Computed values

With DFT (PBEsol), we obtain for MgWN2 (P63/mmc) (-1% biaxial strain in the (0001) plane) (remark: doubtful: two programs disagree under PBEsol) a me* of 0.59 m₀.

With HSE06 hybrid DFT, we obtain for monoclinic CsScH2P2O8 (P21/c) (uniaxial strain ε = +4.5% along [100]) a me* of 1.24 m₀.

With OFR2, we obtain for Li2CdSiS2Se2 (Fmm2) a me* of 0.24 m₀.

With DFT-LDA, we obtain for monoclinic KAgHgS2 (C2/m) a me* of 0.14 m₀.